Relaxed structures from a DFT study of interstitial O near the interface of HfO2/SiO2 on Si(110)

They can include metastable forms and reference structures, such as a clean host or a free molecule. Learned potentials proposed many of the starting structures, and made any amorphous part.

A periodic cell (H4Hf34O131Si122, charge -2), relaxed in r2SCAN:
291
Lattice="10.8885 0 0 0 11.549 0 -0.6497 0.8591 35.8661" pbc="T T T"
Si 2.409 5.847 0.162
Si 6.71 7.959 0.245
Si 2.547 9.856 0.25
Si 6.755 3.946 0.323
Si 8.02 5.984 0.258
Si 1.182 7.901 0.307
Si 7.908 10.02 0.322
Si 1.226 0.217 0.548
Si 6.498 0.358 0.502
Si 8.099 2.036 0.498
Si 2.587 2.123 0.452
Si 1.111 3.933 0.514
Si 3.926 5.95 2.068
Si 5.306 7.893 2.171
Si 3.89 9.788 2.215
Si 5.354 4.055 2.251
Si 9.332 5.963 2.253
Si 10.72 7.901 2.259
Si 9.325 9.838 2.251
Si 5.184 0.194 2.38
Si 10.761 0.157 2.437
Si 9.431 2.086 2.398
Si 3.93 2.167 2.359
Si 10.696 4.042 2.422
Si 2.596 5.97 4.107
Si 6.639 0.172 4.228
Si 7.986 2.106 4.245
Si 6.655 4.056 4.213
Si 8.006 5.979 4.197
Si 1.188 7.873 4.179
Si 6.612 7.876 4.155
Si 2.566 9.777 4.187
Si 7.992 9.791 4.197
Si 1.246 0.169 4.293
Si 2.541 2.146 4.257
Si 1.203 4.078 4.289
Si 5.269 0.187 6.131
Si 5.284 4.053 6.127
Si 3.898 5.962 6.108
Si 9.355 5.971 6.132
Si 5.278 7.868 6.096
Si 10.745 7.873 6.118
Si 3.933 9.794 6.119
Si 9.358 9.791 6.131
Si 10.724 0.173 6.155
Si 3.927 2.127 6.153
Si 9.375 2.113 6.163
Si 10.728 4.055 6.211
Si 6.626 0.195 8.044
Si 7.981 5.966 8.041
Si 1.243 7.867 8.016
Si 6.594 7.871 8.043
Si 7.96 9.796 8.046
Si 1.228 11.724 8.031
Si 2.565 2.119 8.079
Si 8 2.113 8.082
Si 6.633 4.029 8.06
Si 1.216 4.05 8.133
Si 2.621 5.943 8.127
Si 2.581 9.801 8.06
Si 9.413 5.984 9.905
Si 5.188 7.799 9.939
Si -0.156 7.92 9.88
Si 10.707 11.71 9.882
Si 3.894 2.137 10.027
Si 9.404 2.098 9.992
Si 5.277 4.059 9.984
Si 3.928 9.799 10.018
Si 9.335 9.808 9.954
Si 5.259 11.743 9.958
Si -0.166 4.051 10.059
Si 3.792 5.897 10.21
Si 6.684 7.856 11.734
Si 6.869 3.988 11.753
Si 8.085 5.98 11.805
Si 1.171 7.96 11.776
Si 1.122 11.734 11.79
Si 6.674 11.727 11.823
Si 2.359 2.17 11.87
Si 2.514 9.847 11.937
Si 8.033 9.776 11.933
Si 8.116 2.015 11.965
Si 0.972 4.025 12.143
Si 2.183 6.023 12.591
Si 5.436 4.046 13.519
Si 5.146 0.385 13.575
Si 3.861 2.325 13.602
Si 5.396 7.972 13.658
Si 4.079 9.874 13.735
Si -0.186 11.55 13.711
Si 9.228 5.981 13.841
Si 9.524 9.477 13.798
Si 4.146 5.953 13.872
Si 0.14 7.554 13.873
O 1.313 6.326 14.039
Si 9.239 1.822 14.107
Si 10.356 3.937 14.152
H 5.884 0.609 14.823
O 1.143 11.586 14.763
H 8.148 6.151 14.86
O 6.373 8.344 14.939
O 3.363 2.765 15.162
O 5.766 3.814 15.184
O 0.69 8.338 15.271
O 8.779 9.339 15.304
O 8.219 1.439 15.397
O 3.758 5.459 15.447
O 3.87 9.701 15.389
O 0.162 4.142 15.691
Si 4.269 3.959 15.871
Si 7.297 9.214 15.913
O 6.842 10.756 16.188
Si 1.23 11.593 16.353
Si 7.598 0.58 16.623
Si 0.855 8.823 16.75
O 0.614 1.384 16.945
Si 3.455 9.968 16.896
O 2.736 11.426 16.928
O 0.354 10.363 16.963
Si -0.177 4.491 17.201
O 7.195 8.451 17.341
O 2.393 8.795 17.282
O 9.381 5.417 17.374
O 6.514 1.414 17.538
O 4.216 3.813 17.478
O 8.783 11.712 17.668
O -0.033 7.979 17.778
O 1.031 5.226 18.02
O 10.355 3.207 18.139
O 4.549 9.96 18.11
Si 0.484 2 18.404
Si 8.63 5.768 18.73
O 7.037 5.884 18.686
O 1.941 2.385 19.041
Si 6.523 1.806 19.109
O 8.96 7.336 19.222
Hf 6.849 7.961 19.159
Hf 3.669 3.715 19.338
Si 10.476 7.972 19.316
O 7.295 3.183 19.355
Hf 9.174 11.138 19.471
O -0.052 1.006 19.615
Si 1.238 5.506 19.617
Si 4.226 9.5 19.643
O 4.76 7.915 19.667
O 5.02 2.041 19.791
O 2.829 5.566 19.834
O 7.734 9.645 19.862
O 7.297 0.636 19.982
O 10.394 9.419 20.043
O 9 4.997 20.114
O 0.554 6.923 20.074
O 2.737 9.821 20.141
O 0.589 4.33 20.525
O 5.018 4.79 20.53
Hf 6.996 4.569 20.734
O 5.241 10.127 20.74
O 6.688 6.738 21.036
Hf 1.627 1.503 21.072
O 3.02 2.971 21.165
Hf 4.49 6.652 21.404
O 9.061 11.305 21.53
Hf 6.931 10.78 21.567
O 3.183 12.044 21.795
Hf 10.098 4.687 21.937
Hf 4.611 2.102 21.97
O 3.083 7.976 22.027
O 0.733 11.224 22.009
O 6.402 3.068 22.074
O 9.546 7.448 22.125
Hf 2.485 10.017 22.137
Hf 9.99 9.441 22.244
O 8.068 5.037 22.554
O 7.796 9.229 22.598
O 5.675 12.003 22.629
O 9.455 2.894 22.696
O 1.022 2.18 22.838
O 3.398 5.592 22.805
Hf 7.722 7.14 22.816
O 0.524 5.563 23.019
O 0.945 8.8 22.962
O 5.595 7.416 23.119
Hf 10.145 0.891 23.22
Hf 1.786 6.998 23.453
O 3.762 2.896 23.74
Hf 7.592 2.928 23.749
O 3.786 10.038 23.759
O 8.24 0.993 23.894
O 9.795 10.513 23.907
O 5.976 4.699 24.455
Hf 4.008 4.828 24.524
Hf 4.866 8.508 24.621
O 6.284 10.134 24.647
Hf 4.976 11.688 24.57
Hf 1.911 2.301 24.739
O 6.056 1.887 24.797
O 8.324 6.747 24.766
O 3.317 7.149 24.852
O 0.189 1.157 25.013
O 3.131 0.773 25.261
O 2.072 4.283 25.272
O 0.675 6.822 25.375
Hf 8.275 10.56 25.4
O 7.958 3.536 25.656
Hf 7.142 5.463 26.015
O 5.86 7.102 26.01
O 9.709 9.232 26.006
Hf 9.787 7.352 26.126
O 8.868 12.047 26.487
O 3.887 5.423 26.646
O 4.498 9.253 26.61
O 5.268 11.819 26.639
Hf 6.448 2.356 26.737
Hf 1.744 5.683 26.796
O 1.599 2.057 26.889
Hf -0.109 12.08 27.042
O 7.373 9.847 27.077
O 4.398 2.576 27.18
O 8.57 6.15 27.339
Hf 3.256 0.803 27.41
O 6.228 4.286 27.409
O 1.735 10.848 27.375
Hf 4.45 7.351 27.46
O 0.136 4.677 27.563
O 2.435 7.554 27.61
Hf 5.728 10.215 27.921
O -0.14 7.429 27.996
Hf 1.111 9.05 28.259
Hf 4.391 4.189 28.413
O 6.809 1.655 28.521
O -0.437 1.766 28.481
O 2.451 4.566 28.475
O -0.514 10.462 28.458
Hf 1.035 3.05 28.703
O 5.355 8.509 28.94
Hf 9.766 5.68 28.977
O 4.891 6.068 29.027
O 4.296 11.45 29.02
O 2.629 1.842 29.267
O 8.247 4.63 29.729
O 8.021 11.297 29.651
Si 9.488 10.636 29.813
Si 7.302 1.167 29.967
O 0.185 4.346 30.125
O 1.727 8.981 30.068
O 4.69 3.302 30.297
O 9.181 9.159 30.29
Hf 4.101 1.152 30.6
O 8.341 2.198 30.622
O 9.742 6.743 30.648
Hf 5.349 7.217 30.637
O 6.028 0.921 30.921
O -0.488 11.465 30.851
O 7.218 7.525 31.038
Si 8.168 3.747 31.073
Si 8.778 7.901 31.198
O 3.982 8.404 31.363
Si 2.386 8.481 31.482
O 0.416 2.302 31.602
Si 0.05 3.89 31.695
Si 5.185 4.041 31.709
O 4.818 5.589 31.706
O 6.784 3.901 31.881
O 1.796 7.023 31.864
Si -0.234 0.885 32.106
O 9.39 4.081 32.108
O 3.284 11.751 32.103
O 1.113 4.645 32.643
O 8.997 8.358 32.731
O 1.978 9.492 32.661
O 4.41 3.073 32.782
O 9.273 1.105 32.904
Si 2.271 11.011 33.132
O 0.854 11.774 33.079
Si 1.287 6.191 33.151
O -0.19 6.621 33.604
Si 9.585 7.684 34.061
Si 4.351 3.034 34.424
O 2.272 6.415 34.432
Si 8.963 1.143 34.489
O 2.748 10.939 34.684
O 8.424 6.887 34.848
O 8.14 2.484 34.891
O 2.806 3.044 34.894
O 5.119 4.388 34.902
H 5.164 8.792 34.913
O 8.185 11.317 34.873
O 5.041 1.666 34.963
O -0.608 8.833 34.958
O -0.497 1.252 35.194
H -0.472 4.621 35.229

A periodic cell (H4Hf34O131Si122), relaxed in r2SCAN:
291
Lattice="10.8885 0 0 0 11.549 0 -0.6497 0.8591 35.8661" pbc="T T T"
Si 2.378 5.862 0.164
Si 6.68 7.982 0.246
Si 2.524 9.875 0.244
Si 6.734 3.97 0.328
Si 7.995 6.009 0.252
Si 1.16 7.92 0.308
Si 7.876 10.042 0.323
Si 6.472 0.382 0.514
Si 2.559 2.145 0.451
Si 8.075 2.057 0.502
Si 1.079 3.951 0.52
Si 1.206 0.235 0.55
Si 3.897 5.973 2.077
Si 5.276 7.918 2.173
Si 3.86 9.814 2.219
Si 5.329 4.081 2.26
Si 9.306 5.989 2.255
Si 10.695 7.924 2.265
Si 9.302 9.862 2.25
Si 5.153 0.22 2.391
Si 10.737 0.182 2.44
Si 9.406 2.11 2.405
Si 3.903 2.194 2.362
Si 10.666 4.066 2.429
Si 2.562 5.998 4.113
Si 6.611 0.2 4.233
Si 7.956 2.134 4.248
Si 6.629 4.086 4.221
Si 7.981 6.006 4.199
Si 1.157 7.902 4.191
Si 6.588 7.903 4.151
Si 2.533 9.807 4.191
Si 7.963 9.821 4.189
Si 1.213 0.203 4.299
Si 2.512 2.175 4.258
Si 1.173 4.103 4.293
Si 5.242 0.217 6.136
Si 5.255 4.083 6.135
Si 3.875 5.993 6.105
Si 9.326 6 6.138
Si 5.25 7.898 6.088
Si 10.707 7.907 6.129
Si 3.907 9.825 6.116
Si 9.328 9.827 6.119
Si 10.686 0.213 6.159
Si 3.903 2.156 6.15
Si 9.326 2.154 6.177
Si 10.696 4.082 6.213
Si 1.206 0.208 8.023
Si 1.212 7.91 8.025
Si 6.57 7.902 8.027
Si 7.924 9.832 8.022
Si 6.59 0.228 8.055
Si 2.552 2.146 8.078
Si 7.947 2.158 8.104
Si 1.19 4.068 8.131
Si 6.572 4.089 8.089
Si 2.566 5.979 8.109
Si 7.954 5.998 8.05
Si 2.56 9.834 8.056
Si 9.391 5.996 9.913
Si 5.184 7.866 9.937
Si 10.693 7.941 9.894
Si 9.313 9.842 9.909
Si 10.686 11.738 9.868
Si 9.377 2.122 9.988
Si 3.877 2.167 10.036
Si 5.219 4.107 10.044
Si 3.896 9.837 10.018
Si 5.245 11.768 9.984
Si 10.702 4.065 10.053
Si 3.744 6.007 10.184
Si 6.662 7.853 11.744
Si 6.853 4.012 11.774
Si 8.081 5.998 11.82
Si 1.104 8.031 11.819
Si 1.126 11.759 11.755
Si 2.366 2.186 11.876
Si 7.996 9.784 11.858
Si 6.649 11.766 11.869
Si 8.108 2.033 11.964
Si 2.517 9.875 11.963
Si 0.953 4.027 12.129
Si 2.212 5.993 12.57
Si 5.437 4.034 13.541
Si 5.134 0.395 13.632
Si 3.846 2.334 13.623
Si 5.395 7.978 13.672
Si 9.504 9.635 13.684
Si -0.102 11.637 13.711
Si 4.083 9.879 13.758
Si 9.18 5.946 13.887
Si 4.163 5.956 13.884
Si 0.214 7.351 13.976
Si 9.204 1.84 14.105
O 1.367 6.196 14.077
Si 10.388 3.925 14.165
O 1.208 11.672 14.743
H 5.815 0.611 14.915
H 8.135 6.122 14.93
O 6.385 8.31 14.943
O 8.834 9.184 15.117
O 3.347 2.786 15.165
O 5.76 3.812 15.193
O 0.616 8.331 15.228
O 8.226 1.461 15.396
O 3.77 5.465 15.444
O 3.859 9.673 15.391
O 0.166 4.129 15.688
Si 4.266 3.963 15.901
Si 7.376 9.153 15.881
O 7.003 10.721 16.072
Si 1.266 11.622 16.347
Si 7.647 0.561 16.633
Si 0.822 8.83 16.728
O 0.348 10.377 16.838
O 0.644 1.397 16.946
Si 3.45 9.936 16.907
O 2.754 11.405 16.93
Si -0.171 4.479 17.213
O 2.357 8.771 17.235
O 7.327 8.431 17.31
O 9.388 5.405 17.352
O 6.518 1.338 17.53
O 4.22 3.804 17.487
O -0.096 8.017 17.736
O 8.84 11.713 17.653
O 1.041 5.235 17.988
O 10.363 3.193 18.133
O 4.557 9.906 18.092
Si 0.5 1.995 18.423
O 7.047 5.883 18.641
Si 8.636 5.747 18.719
O 1.954 2.381 19.047
Si 6.52 1.78 19.106
O 8.977 7.307 19.23
Hf 6.873 7.944 19.154
O 7.277 3.172 19.308
Si 10.474 7.977 19.302
Hf 3.687 3.703 19.372
Hf 9.173 11.133 19.491
O -0.037 0.986 19.61
Si 1.262 5.517 19.593
O 4.793 7.902 19.661
Si 4.249 9.48 19.653
O 5.023 2.012 19.787
O 2.851 5.555 19.801
O 7.742 9.635 19.833
O 7.311 0.623 19.976
O 0.605 6.955 20.012
O 10.402 9.425 20.019
O 9.004 4.958 20.087
O 2.759 9.812 20.13
O 0.597 4.355 20.496
O 5.037 4.784 20.538
Hf 7.011 4.541 20.727
O 5.266 10.126 20.729
O 6.729 6.73 21.004
Hf 1.647 1.472 21.089
O 3.037 2.954 21.173
Hf 4.526 6.65 21.43
O 9.073 11.297 21.529
Hf 6.946 10.77 21.586
O 3.206 12.026 21.805
Hf 10.118 4.673 21.933
Hf 4.627 2.091 22.002
O 3.11 7.967 22.015
O 0.75 11.203 22.003
O 6.428 3.045 22.057
O 9.583 7.436 22.102
Hf 2.514 9.998 22.146
Hf 10.023 9.433 22.246
O 8.09 5.027 22.534
O 7.821 9.209 22.566
O 5.694 11.987 22.635
O 9.479 2.883 22.69
O 1.044 2.162 22.84
O 3.424 5.581 22.802
Hf 7.76 7.127 22.803
O 0.548 5.544 23.007
O 0.974 8.786 22.961
O 5.631 7.406 23.104
Hf 10.164 0.883 23.238
Hf 1.808 6.98 23.458
O 3.779 2.889 23.744
Hf 7.611 2.918 23.751
O 3.816 10.019 23.76
O 8.261 0.988 23.895
O 9.803 10.494 23.902
O 5.998 4.691 24.442
Hf 4.031 4.829 24.538
Hf 4.906 8.492 24.63
O 6.323 10.118 24.639
Hf 5.004 11.67 24.589
O 6.07 1.879 24.787
Hf 1.933 2.291 24.755
O 8.351 6.753 24.753
O 3.352 7.134 24.839
O 0.209 1.143 25.019
O 3.159 0.761 25.267
O 2.093 4.276 25.277
O 0.701 6.811 25.366
Hf 8.303 10.539 25.426
O 7.979 3.527 25.65
Hf 7.168 5.456 26.01
O 5.88 7.088 26.006
O 9.759 9.233 26.02
Hf 9.817 7.348 26.123
O 8.883 12.038 26.498
O 4.533 9.248 26.608
O 5.311 11.814 26.648
Hf 6.463 2.351 26.736
O 3.902 5.421 26.651
Hf 1.76 5.677 26.809
O 1.616 2.046 26.893
O 7.399 9.808 27.082
Hf -0.089 12.069 27.057
O 4.412 2.57 27.172
O 8.596 6.144 27.328
Hf 3.276 0.794 27.417
O 6.24 4.288 27.393
O 1.752 10.842 27.384
Hf 4.471 7.344 27.466
O 0.154 4.663 27.569
O 2.46 7.553 27.61
Hf 5.759 10.203 27.933
O -0.108 7.409 27.989
Hf 1.127 9.044 28.263
Hf 4.41 4.18 28.414
O 6.807 1.699 28.538
O -0.416 1.754 28.495
O 2.471 4.557 28.479
O -0.5 10.452 28.473
Hf 1.05 3.045 28.708
O 5.368 8.503 28.95
Hf 9.781 5.674 28.978
O 4.908 6.059 29.031
O 4.317 11.44 29.021
O 2.647 1.831 29.265
O 8.019 11.313 29.614
O 8.257 4.631 29.731
Si 9.476 10.632 29.81
Si 7.306 1.179 29.97
O 0.199 4.342 30.134
O 1.729 8.977 30.078
O 4.691 3.294 30.305
O 9.125 9.163 30.28
Hf 4.111 1.141 30.599
O 8.35 2.199 30.636
O 9.754 6.753 30.641
Hf 5.349 7.21 30.645
O 6.038 0.918 30.93
O -0.515 11.454 30.87
Si 8.171 3.751 31.076
O 7.218 7.491 31.066
Si 8.772 7.896 31.192
O 3.983 8.399 31.375
Si 2.388 8.483 31.491
O 0.411 2.299 31.619
Si 0.05 3.888 31.703
Si 5.184 4.042 31.71
O 4.806 5.586 31.714
O 6.783 3.905 31.883
O 1.79 7.029 31.886
Si -0.248 0.884 32.111
O 9.39 4.089 32.115
O 3.275 11.766 32.114
O 1.101 4.647 32.665
O 9.008 8.365 32.724
O 1.982 9.495 32.674
O 4.41 3.085 32.797
O 9.26 1.115 32.916
Si 2.26 11.02 33.131
O 0.834 11.77 33.096
Si 1.279 6.194 33.162
O -0.192 6.63 33.644
Si 9.574 7.697 34.06
Si 4.328 3.056 34.428
Si 8.938 1.16 34.49
O 2.261 6.417 34.456
O 2.732 10.953 34.694
O 8.114 2.501 34.903
O 2.783 3.07 34.904
O 5.088 4.41 34.928
O 8.402 6.912 34.853
H 5.122 8.817 34.925
O 8.155 11.337 34.884
O 5.008 1.689 34.989
O 10.248 8.849 34.977
O -0.532 1.269 35.218
H -0.519 4.636 35.25

A periodic cell (H4Hf34O131Si122, charge -1, net moment 1 μB), relaxed in r2SCAN:
291
Lattice="10.8885 0 0 0 11.549 0 -0.6497 0.8591 35.8661" pbc="T T T"
Si 2.412 5.868 0.172
Si 6.766 3.975 0.328
Si 8.025 6.012 0.262
Si 1.191 7.923 0.319
Si 6.719 7.99 0.253
Si 2.551 9.88 0.254
Si 7.919 10.048 0.334
Si 6.509 0.387 0.513
Si 2.595 2.15 0.461
Si 8.109 2.064 0.504
Si 1.115 3.957 0.528
Si 1.238 0.245 0.552
Si 3.937 5.977 2.076
Si 5.313 7.92 2.175
Si 3.896 9.814 2.22
Si 5.365 4.082 2.257
Si 9.338 5.989 2.261
Si 10.728 7.922 2.275
Si 9.336 9.861 2.265
Si 5.19 0.22 2.386
Si 10.768 0.181 2.438
Si 9.439 2.11 2.406
Si 3.942 2.196 2.366
Si 10.698 4.066 2.433
Si 2.591 5.985 4.103
Si 6.642 0.187 4.231
Si 7.985 2.12 4.246
Si 6.662 4.075 4.22
Si 8.008 5.997 4.199
Si 1.191 7.893 4.201
Si 6.619 7.896 4.156
Si 2.565 9.796 4.186
Si 7.996 9.808 4.202
Si 1.248 0.192 4.292
Si 2.543 2.162 4.251
Si 1.205 4.092 4.298
Si 5.261 0.181 6.125
Si 10.713 0.178 6.143
Si 3.926 2.125 6.143
Si 5.276 4.049 6.121
Si 3.905 5.965 6.088
Si 9.353 5.977 6.134
Si 5.269 7.874 6.084
Si 10.733 7.879 6.14
Si 3.923 9.797 6.118
Si 9.355 9.801 6.138
Si 9.36 2.118 6.168
Si 10.712 4.052 6.203
Si 7.971 5.955 8.032
Si 6.591 7.861 8.02
Si 7.954 9.775 8.047
Si 1.214 11.714 8.016
Si 6.607 11.718 8.041
Si 2.558 2.098 8.057
Si 7.967 2.091 8.078
Si 1.195 4.019 8.126
Si 6.618 4.027 8.057
Si 2.566 5.93 8.055
Si 1.211 7.867 8.06
Si 2.567 9.786 8.059
Si 10.663 11.679 9.839
Si 9.382 5.941 9.909
Si 5.227 7.837 9.94
Si 3.871 2.096 10.011
Si 9.359 2.067 9.982
Si 5.279 3.986 10.001
Si 10.675 4.002 10.03
Si 3.884 5.889 10.033
Si -0.168 7.868 9.961
Si 3.895 9.781 10.024
Si 9.33 9.766 9.959
Si 5.246 11.709 9.952
Si 1.089 11.674 11.718
Si 2.325 2.107 11.823
Si 6.788 3.958 11.836
Si 8.058 5.919 11.813
Si 6.702 7.812 11.753
Si 6.685 11.706 11.799
Si 2.421 5.847 11.929
Si 1.202 7.828 11.88
Si 8.036 9.761 11.935
Si 8.089 2.016 11.959
Si 2.5 9.798 11.958
Si 0.946 3.986 12.09
Si 5.202 0.408 13.546
Si 5.278 3.967 13.549
Si 3.783 2.183 13.577
Si 5.482 8.183 13.659
Si 4.089 9.978 13.717
Si -0.125 11.7 13.684
Si 3.774 5.673 13.823
Si 9.254 5.973 13.818
Si -0.1 7.763 13.8
Si 9.507 9.694 13.854
Si 9.217 1.886 14.089
Si 10.415 3.964 14.138
O 4.487 7.055 14.279
O 1.239 11.838 14.665
H 5.909 0.676 14.802
O 6.534 8.52 14.848
H 8.261 6.177 14.913
O 3.286 2.418 15.175
O 5.516 3.835 15.236
O 3.157 5.048 15.232
O 0.829 7.794 15.199
O 8.252 1.513 15.412
O 8.859 9.462 15.374
O 3.891 9.739 15.358
O 0.219 4.178 15.662
Si 3.979 3.755 15.847
Si 7.356 9.319 15.953
O 6.864 10.846 16.189
Si 1.277 11.543 16.24
O 0.456 10.159 16.424
Si 0.942 8.624 16.57
Si 7.634 0.652 16.651
Si 3.468 9.913 16.88
O 2.715 11.351 16.945
O 0.533 1.165 17.012
Si -0.144 4.48 17.192
O 2.448 8.671 17.174
O 7.198 8.499 17.328
O 3.963 3.751 17.446
O 9.395 5.375 17.358
O 6.542 1.478 17.547
O -0.024 8.02 17.695
O 8.812 11.733 17.674
O 1.044 5.243 17.998
O 10.407 3.16 18.066
O 4.544 9.92 18.101
Si 0.477 1.921 18.41
O 7.051 5.891 18.648
Si 8.643 5.764 18.711
O 1.928 2.31 19.044
Si 6.523 1.823 19.134
O 8.982 7.345 19.154
Hf 6.851 7.948 19.153
Si 10.488 8.007 19.24
O 7.33 3.178 19.383
Hf 3.639 3.71 19.369
Hf 9.129 11.146 19.504
Si 1.244 5.541 19.598
Si 4.223 9.484 19.649
O -0.1 1.002 19.655
O 4.774 7.907 19.665
O 5.017 2.069 19.786
O 2.833 5.579 19.83
O 7.709 9.632 19.874
O 7.26 0.62 19.985
O 0.579 6.977 20.005
O 10.38 9.445 19.98
O 9.002 5.014 20.104
O 2.727 9.803 20.122
O 0.583 4.365 20.49
O 5.025 4.797 20.507
Hf 7 4.573 20.743
O 5.216 10.125 20.755
O 6.709 6.74 21.018
Hf 1.614 1.469 21.081
O 2.999 2.964 21.163
Hf 4.501 6.652 21.418
O 9.038 11.303 21.543
Hf 6.908 10.764 21.597
O 3.184 12.034 21.793
Hf 10.103 4.674 21.928
Hf 4.598 2.111 21.993
O 3.093 7.973 22.018
O 0.729 11.205 21.999
O 6.389 3.079 22.078
O 9.556 7.453 22.101
Hf 2.498 10.004 22.136
Hf 10.001 9.441 22.233
O 8.079 5.037 22.547
O 7.8 9.22 22.596
O 5.668 12.013 22.633
O 9.451 2.884 22.684
O 1.019 2.17 22.84
O 3.407 5.585 22.801
Hf 7.74 7.14 22.813
O 0.954 8.791 22.949
O 0.528 5.556 23.002
O 5.609 7.414 23.109
Hf 10.142 0.888 23.235
Hf 1.79 6.99 23.454
O 3.758 2.899 23.739
Hf 7.589 2.926 23.753
O 3.793 10.031 23.759
O 8.244 0.993 23.908
O 9.796 10.499 23.898
O 5.98 4.7 24.453
Hf 4.014 4.84 24.538
Hf 4.883 8.504 24.627
O 6.296 10.136 24.633
Hf 4.979 11.687 24.584
O 6.053 1.89 24.793
Hf 1.911 2.302 24.752
O 8.337 6.754 24.759
O 3.333 7.14 24.838
O 0.191 1.152 25.018
O 3.136 0.775 25.265
O 2.077 4.287 25.276
O 0.687 6.821 25.365
Hf 8.285 10.554 25.411
O 7.964 3.537 25.651
Hf 7.154 5.466 26.017
O 5.867 7.1 26.006
O 9.73 9.238 26.012
Hf 9.802 7.356 26.125
O 8.875 12.042 26.496
O 4.515 9.256 26.608
O 5.284 11.824 26.643
Hf 6.448 2.361 26.739
O 3.891 5.43 26.651
Hf 1.747 5.688 26.809
O 1.602 2.058 26.893
O 7.377 9.831 27.07
Hf -0.102 12.079 27.055
O 4.401 2.583 27.176
O 8.582 6.156 27.334
Hf 3.262 0.807 27.419
O 6.231 4.295 27.403
O 1.744 10.851 27.384
Hf 4.462 7.354 27.467
O 0.143 4.674 27.568
O 2.45 7.562 27.61
Hf 5.741 10.216 27.93
O -0.117 7.421 27.988
Hf 1.121 9.054 28.267
Hf 4.398 4.191 28.421
O 6.806 1.685 28.529
O -0.429 1.766 28.491
O 2.459 4.568 28.479
O -0.507 10.46 28.466
Hf 1.039 3.054 28.713
O 5.368 8.511 28.944
Hf 9.773 5.685 28.983
O 4.899 6.07 29.032
O 4.306 11.453 29.021
O 2.639 1.845 29.266
O 8.019 11.312 29.623
O 8.255 4.636 29.731
Si 9.481 10.641 29.813
Si 7.306 1.18 29.967
O 0.195 4.358 30.132
O 1.73 8.983 30.077
O 4.693 3.306 30.305
O 9.148 9.169 30.287
Hf 4.109 1.155 30.604
O 8.348 2.204 30.626
O 9.75 6.76 30.644
Hf 5.355 7.219 30.647
O 6.036 0.924 30.924
O -0.505 11.472 30.858
Si 8.175 3.754 31.076
O 7.222 7.516 31.064
Si 8.779 7.909 31.205
O 3.989 8.411 31.364
Si 2.393 8.487 31.491
O 0.421 2.31 31.599
Si 0.057 3.898 31.702
Si 5.19 4.048 31.715
O 4.818 5.594 31.711
O 6.789 3.909 31.882
O 1.806 7.028 31.876
Si -0.235 0.895 32.107
O 9.396 4.091 32.111
O 3.287 11.761 32.107
O 1.115 4.653 32.656
O 9.017 8.376 32.733
O 1.99 9.498 32.671
O 4.419 3.085 32.794
O 9.278 1.127 32.913
Si 2.273 11.021 33.135
O 0.853 11.777 33.076
Si 1.294 6.2 33.163
O -0.181 6.637 33.62
Si 9.595 7.704 34.069
Si 4.358 3.057 34.435
O 2.278 6.427 34.447
Si 8.977 1.172 34.497
O 2.748 10.959 34.688
O 8.153 2.513 34.901
O 2.814 3.074 34.905
O 5.126 4.412 34.914
O 8.428 6.913 34.853
H 5.165 8.828 34.927
O 8.205 11.347 34.895
O 5.045 1.69 34.98
O -0.605 8.851 34.976
O -0.48 1.29 35.196
H -0.474 4.647 35.248
